{"formula": "BiSb3Te6", "sg": "Cm, monoclinic", "case": "neutral Sb vacancy defect (Vac_Sb) (site 1 of 3), 30-atom cell, from the pure elements", "xc": "PBE+D3(BJ)", "defect formation energy [eV]": 1.71}
{"formula": "ordered WS0.5Se1.5", "sg": "P2/m, monoclinic", "case": "free-standing 2D crystal, 1 layer", "xc": "PBE0@PBE", "calculated smallest direct gap [eV]": 2.878}
{"formula": "GeSb2Te4", "sg": "R-3m", "case": "As substituting for Te (next to 3 Sb and 3 Te), 1 in 16", "xc": "DFT (PBEsol)", "lattice constant a [Å]": 4.200, "lattice constant c [Å]": 39.14, "mean distance from the doped site to its 6 nearest neighbours [Å]": 2.955, "change in volume per atom [%]": -1.327}
{"formula": "ordered Cd0.6Zn0.4S", "sg": "Cm, monoclinic", "xc": "DFT (PBEsol)", "shortest distance between two atoms [Å]": 2.318}
{"formula": "hcp indium metal", "case": "Al at a substitutional site (Al_In), 1 in 36", "xc": "PET-OMat-S (machine-learned potential)", "substitution energy [eV]": 0.51}
{"formula": "TiAl", "sg": "P-6m2", "case": "(11-20) surface, 7.2 Å film", "xc": "DFT (PBEsol)", "density of states within about 0.2 eV of the Fermi level [states/eV per atom]": 0.904}
{"formula": "anatase-type zirconium(IV) oxide", "case": "(001)-oriented surface, 8.1 Å film", "xc": "DFT (PBEsol)", "remark": "doubtful: it includes the strain energy of another functional's geometry", "surface energy [J/m²]": 1.25, "lab value": "ZrO2 (monoclinic, P21/c): mean surface energy = 2.9 J/m² (surface enthalpy, hydrated surface, averaged over facets, calorimetry on nanoparticles)"}
{"formula": "calcium diantimonide (CaSb2)", "sg": "Cmcm, orthorhombic", "case": "(100)-oriented surface, 11.4 Å film", "xc": "DFT (PBE)", "remark": "doubtful: it includes the strain energy of another functional's geometry", "surface energy [J/m²]": 0.64}